DFT results

In2Rb2PoTe (space group P-1) / PET-MAD-S 1.6 (machine-learned potential) / transverse speed of sound in a polycrystal 1.540 km/s / elastic Debye temperature 148.3 K